DFT results

cubic AlAs (aluminum arsenide) (space group No. 216), Mn_Al substitutional defect at a 90° Shockley partial with Al core, Burgers vector 1/6⟨112⟩, line along ⟨110⟩, glide plane (111), core structure: glide set, with the double-period reconstruction, one defect per 16.1 Å of line; r²SCAN; distance from Mn to its nearest atom (in the bulk, charge -1) 2.51 Å; Löwdin charge of Mn (in the bulk, charge -1) 1.09 e; Hirshfeld moment of Mn (in the bulk, charge -1) 4.40 μB
cubic InP (indium phosphide) (space group No. 216), In-site Mn impurity at the Lomer edge dislocation with P core, Burgers vector 1/2⟨110⟩, line along ⟨110⟩, glide plane (001), core structure: 5/7 ring, one defect per 16.7 Å of line; r²SCAN (remark: the crystal between the cell's cores is strongly sheared); distance from Mn to its nearest atom (in the bulk, charge -1) 2.46 Å; Löwdin charge of Mn (in the bulk, charge -1) 1.09 e; Hirshfeld moment of Mn (in the bulk, charge -1) 4.35 μB